CdHg3Tl4Cl4 in I-42m was studied in vdW-DF3-opt1 (remark: doubtful: it includes the strain energy of another functional's geometry), where its ΔH$_{mix}$ relative to HgTlCl (P4/nmm) and CdTlCl (P4/nmm) equals -1.804 meV per atom. ordered Cd$_{0.75}$Hg$_{0.25}$TlCl in I$\bar{4}$2m, #121 was studied in r2SCAN+SOC (remark: doubtful: it includes the strain energy of another functional's geometry), where its ΔH$_{mix}$ relative to HgTlCl (P4/nmm) and CdTlCl (P4/nmm) equals -5.779 meV per atom.